Task: estimate the r2SCAN meta-GGA result for LaPtCuGe2 in I-4m2.
Answer: DOS at E_F with SOC 0.37 per eV per atom

Task: estimate the r2SCAN meta-GGA result for tetragonal CrGe4Pt3Y2 in P-4m2, tetragonal.
Answer: DOS at E_F with SOC 0.32 per eV per atom